First-principles data

Compound; Space group; Case; Functional; Result
ZnSiS3; Cc; -; PBEsol; formation energy from the elements -0.67 eV/atom
HfS2; -; sheet, two layers, parallel, S over S; PBE+D3(BJ); CBM depth below vacuum 5.21 eV